First-principles data

r2SCAN predicts that alpha-ThSi2-type LaSi2 [I41/amd] has a shear modulus of 42 GPa and a Young's modulus of 108 GPa.
HSE06 predicts that Al2MoO6 [P-31m, trigonal] has a calculated least direct gap of 3.37 eV.
r2SCAN gives ZnNbF6 [P21/c] (remark: the magnetic order is undecided) a largest atomic moment of 0.51 μB, a magnetisation of 0.00 T and a lead of parallel spins over the best other order of 0.0 meV per magnetic atom.
PBEsol gives Fe2TaSi [Fm-3m, cubic] (compare: mixture) a band gap in PBEsol of 0.00 eV.